low quartz (silica), Al-for-Si substitution complexed with a Sn-for-Si substitution, total spin moment of 2 μB in the +1 charge state and 1 μB in the 0 charge state, with a metastable structure in the 0 charge state by DD-r²SCAN (remark: such values missed their lab check) → structural relaxation energy of the q = +1 state from the atomic positions of the q = 0 state 1.51 eV, Huang–Rhys factor on the q = +1 potential energy surface, starting from the q = 0 structure 44, energy of the effective phonon mode at charge +1, 1D configuration coordinate for the +1/0 transition 29 meV, structural relaxation energy of the q = 0 state from the atomic positions of the q = +1 state 1.81 eV, Huang–Rhys factor on the q = 0 potential energy surface, starting from the q = +1 structure 44, energy of the effective phonon mode at charge 0, 1D configuration coordinate for the +1/0 transition 35 meV
rutile tin dioxide in P4₂/mnm, tetragonal, N-for-O substitution, spin-polarized, total moment 0 μB at charge state +5 and 1 μB at charge state +4 by HISS (remark: it has rearranged away from the named sites; the same atoms are lower as another defect; an unsure charge correction; such values missed their lab check) → structural relaxation energy of the q = +5 state from the atomic positions of the q = +4 state 1.72 eV, Huang–Rhys factor on the q = +5 potential energy surface, starting from the q = +4 structure 53, energy of the effective phonon mode at charge +5, 1D configuration coordinate for the +5/+4 transition 29 meV, structural relaxation energy of the q = +4 state from the atomic positions of the q = +5 state 1.77 eV, Huang–Rhys factor on the q = +4 potential energy surface, starting from the q = +5 structure 53, energy of the effective phonon mode at charge +4, 1D configuration coordinate for the +5/+4 transition 30 meV
bixbyite yttrium oxide, Y vacancy defect, yttrium site having 6 oxygen neighbours, mean distance 2.28 Å, excess of spin-up over spin-down worth 1 μB at charge 0 and 0 μB at charge -1 by DD-r²SCAN (remark: one charge is never the lowest (negative U); such values missed their lab check) → structural relaxation energy of the q = 0 state from the atomic positions of the q = -1 state 1.63 eV, Huang–Rhys factor on the q = 0 potential energy surface, starting from the q = -1 structure 39, energy of the effective phonon mode at charge 0, 1D configuration coordinate for the 0/-1 transition 38 meV, structural relaxation energy of the q = -1 state from the atomic positions of the q = 0 state 1.67 eV, Huang–Rhys factor on the q = -1 potential energy surface, starting from the q = 0 structure 41, energy of the effective phonon mode at charge -1, 1D configuration coordinate for the 0/-1 transition 37 meV
beta-silicon nitride, Al-for-Si substitution complexed with an interstitial H atom, total spin moment of 0 μB in the 0 charge state and 1 μB in the -1 charge state, with a metastable structure in the -1 charge state by r²SCAN (remark: one charge is never the lowest (negative U); one charge would lose its carrier to a band; from an extrapolated curve; such values missed their lab check) → structural relaxation energy of the q = -1 state from the atomic positions of the q = 0 state 1.21 eV, Huang–Rhys factor on the q = -1 potential energy surface, starting from the q = 0 structure 22
wurtzite BeO in P63mc, F on O's site, net spin 1 μB at charge -2 and 0 μB at charge -3, in a metastable form at charge -3 by r²SCAN (remark: one charge is never the lowest (negative U); such values missed their lab check) → structural relaxation energy of the q = -2 state from the atomic positions of the q = -3 state 1.67 eV, Huang–Rhys factor on the q = -2 potential energy surface, starting from the q = -3 structure 31, energy of the effective phonon mode at charge -2, 1D configuration coordinate for the -2/-3 transition 46 meV, structural relaxation energy of the q = -3 state from the atomic positions of the q = -2 state 1.90 eV, Huang–Rhys factor on the q = -3 potential energy surface, starting from the q = -2 structure 32, energy of the effective phonon mode at charge -3, 1D configuration coordinate for the -2/-3 transition 53 meV
bixbyite indium oxide, Ga-for-In substitution complexed with an In vacancy defect, In sites with 6 O ligands, mean bond length 2.19 Å, and 6 O ligands, mean bond length 2.19 Å, net spin moment 1 μB when the charge is -2 and 0 μB when it is -3, metastable geometry at charge -3 by r²SCAN (remark: one charge is never the lowest (negative U); such values missed their lab check) → structural relaxation energy of the q = -2 state from the atomic positions of the q = -3 state 0.56 eV, Huang–Rhys factor on the q = -2 potential energy surface, starting from the q = -3 structure 16, energy of the effective phonon mode at charge -2, 1D configuration coordinate for the -2/-3 transition 26 meV, structural relaxation energy of the q = -3 state from the atomic positions of the q = -2 state 1.08 eV, Huang–Rhys factor on the q = -3 potential energy surface, starting from the q = -2 structure 30, energy of the effective phonon mode at charge -3, 1D configuration coordinate for the -2/-3 transition 32 meV
diamond-cubic Ge in Fd-3m, Al on Ge's site next to Al on Ge's site, net spin 1 μB at charge -1 and 0 μB at charge -2 by HSE06 (remark: the pair isn't bound at some charges; from an extrapolated curve; such values missed their lab check) → structural relaxation energy of the q = -1 state from the atomic positions of the q = -2 state 0.13 eV, Huang–Rhys factor on the q = -1 potential energy surface, starting from the q = -2 structure 7.5
tetragonal strontium titanate in I4/mcm, tetragonal, Rh-for-Ti substitution, spin-polarized, total moment 2 μB at charge state +1 and 1 μB at charge state 0 by HISS (remark: depends on the cell's size; may include a distortion of the host itself; such values missed their lab check) → structural relaxation energy of the q = +1 state from the atomic positions of the q = 0 state 0.94 eV, Huang–Rhys factor on the q = +1 potential energy surface, starting from the q = 0 structure 17, energy of the effective phonon mode at charge +1, 1D configuration coordinate for the +1/0 transition 47 meV, structural relaxation energy of the q = 0 state from the atomic positions of the q = +1 state 1.00 eV, Huang–Rhys factor on the q = 0 potential energy surface, starting from the q = +1 structure 18, energy of the effective phonon mode at charge 0, 1D configuration coordinate for the +1/0 transition 48 meV
baddeleyite-type hafnium oxide, N-for-O substitution complexed with a N-for-O substitution, O sites with 3 Hf ligands, mean bond length 2.08 Å, and 3 Hf ligands, mean bond length 2.08 Å, net spin moment 0 μB when the charge is 0 and 1 μB when it is -1, metastable geometry at charge -1 by DD-r²SCAN (remark: it has rearranged away from the named sites; one charge is never the lowest (negative U); such values missed their lab check) → structural relaxation energy of the q = 0 state from the atomic positions of the q = -1 state 1.35 eV, Huang–Rhys factor on the q = 0 potential energy surface, starting from the q = -1 structure 47, energy of the effective phonon mode at charge 0, 1D configuration coordinate for the 0/-1 transition 25 meV, structural relaxation energy of the q = -1 state from the atomic positions of the q = 0 state 1.15 eV, Huang–Rhys factor on the q = -1 potential energy surface, starting from the q = 0 structure 39, energy of the effective phonon mode at charge -1, 1D configuration coordinate for the 0/-1 transition 24 meV
rutile titanium dioxide in P4₂/mnm, tetragonal, Mo-for-Ti substitution, spin-polarized, total moment 0 μB at charge state +2 and 1 μB at charge state +1 by HISS (remark: depends on the cell's size; such values missed their lab check) → structural relaxation energy of the q = +2 state from the atomic positions of the q = +1 state 1.16 eV, Huang–Rhys factor on the q = +2 potential energy surface, starting from the q = +1 structure 27, energy of the effective phonon mode at charge +2, 1D configuration coordinate for the +2/+1 transition 37 meV, structural relaxation energy of the q = +1 state from the atomic positions of the q = +2 state 1.22 eV, Huang–Rhys factor on the q = +1 potential energy surface, starting from the q = +2 structure 34, energy of the effective phonon mode at charge +1, 1D configuration coordinate for the +2/+1 transition 31 meV
hexagonal lanthanum oxide, Bi-for-La substitution, total spin moment of 0 μB in the 0 charge state and 1 μB in the -1 charge state, with a metastable structure in the 0 charge state by HISS (remark: one charge is never the lowest (negative U); such values missed their lab check) → structural relaxation energy of the q = 0 state from the atomic positions of the q = -1 state 1.58 eV, Huang–Rhys factor on the q = 0 potential energy surface, starting from the q = -1 structure 64, energy of the effective phonon mode at charge 0, 1D configuration coordinate for the 0/-1 transition 21 meV, energy of the effective phonon mode at charge -1, 1D configuration coordinate for the 0/-1 transition 23 meV
wurtzite gallium nitride, Sc-for-Ga substitution complexed with a native N interstitial, spin-polarized, total moment 2 μB at charge state +1 and 1 μB at charge state 0 by DD-r²SCAN (remark: such values missed their lab check) → structural relaxation energy of the q = +1 state from the atomic positions of the q = 0 state 1.01 eV, Huang–Rhys factor on the q = +1 potential energy surface, starting from the q = 0 structure 35, energy of the effective phonon mode at charge +1, 1D configuration coordinate for the +1/0 transition 26 meV, structural relaxation energy of the q = 0 state from the atomic positions of the q = +1 state 1.30 eV, Huang–Rhys factor on the q = 0 potential energy surface, starting from the q = +1 structure 27, energy of the effective phonon mode at charge 0, 1D configuration coordinate for the +1/0 transition 45 meV
diamond cubic silicon in Fd-3m, cubic, Au on a lattice site complexed with Sn on a lattice site, spin-polarized, total moment 1 μB at charge state 0 and 0 μB at charge state -1 by HISS (remark: such values missed their lab check) → structural relaxation energy of the q = 0 state from the atomic positions of the q = -1 state 0.16 eV, Huang–Rhys factor on the q = 0 potential energy surface, starting from the q = -1 structure 11, energy of the effective phonon mode at charge 0, 1D configuration coordinate for the 0/-1 transition 15 meV, structural relaxation energy of the q = -1 state from the atomic positions of the q = 0 state 0.15 eV, Huang–Rhys factor on the q = -1 potential energy surface, starting from the q = 0 structure 10, energy of the effective phonon mode at charge -1, 1D configuration coordinate for the 0/-1 transition 15 meV
carbon (C) in Fd-3m, cubic, Si-vacancy complex, spin-polarized, total moment 2 μB at charge state 0 and 1 μB at charge state -1 by DD-r²SCAN (remark: such values missed their lab check) → structural relaxation energy of the q = 0 state from the atomic positions of the q = -1 state 0.11 eV, Huang–Rhys factor on the q = 0 potential energy surface, starting from the q = -1 structure 2.5, energy of the effective phonon mode at charge 0, 1D configuration coordinate for the 0/-1 transition 43 meV, structural relaxation energy of the q = -1 state from the atomic positions of the q = 0 state 0.22 eV, Huang–Rhys factor on the q = -1 potential energy surface, starting from the q = 0 structure 3.9, energy of the effective phonon mode at charge -1, 1D configuration coordinate for the 0/-1 transition 56 meV
wurtzite AlN in P63mc, C on N's site next to a vacancy of Al, net spin 1 μB at charge +1 and 0 μB at charge 0, in a metastable form at charge +1 by HSE06 (remark: it has rearranged away from the named sites; one charge is never the lowest (negative U); the same atoms are lower as another defect; such values missed their lab check) → structural relaxation energy of the q = +1 state from the atomic positions of the q = 0 state 0.80 eV, Huang–Rhys factor on the q = +1 potential energy surface, starting from the q = 0 structure 16, energy of the effective phonon mode at charge +1, 1D configuration coordinate for the +1/0 transition 43 meV, structural relaxation energy of the q = 0 state from the atomic positions of the q = +1 state 0.99 eV, Huang–Rhys factor on the q = 0 potential energy surface, starting from the q = +1 structure 18, energy of the effective phonon mode at charge 0, 1D configuration coordinate for the +1/0 transition 49 meV
CuAu-I ordered InGaAs2 in P-4m2, Au on Ga's site, net spin 0 μB at charge 0 and 1 μB at charge -1 by HISS (remark: the spin is unsure; such values missed their lab check) → structural relaxation energy of the q = 0 state from the atomic positions of the q = -1 state 0.09 eV, Huang–Rhys factor on the q = 0 potential energy surface, starting from the q = -1 structure 6.8, energy of the effective phonon mode at charge 0, 1D configuration coordinate for the 0/-1 transition 12 meV, structural relaxation energy of the q = -1 state from the atomic positions of the q = 0 state 0.10 eV, Huang–Rhys factor on the q = -1 potential energy surface, starting from the q = 0 structure 7.1, energy of the effective phonon mode at charge -1, 1D configuration coordinate for the 0/-1 transition 12 meV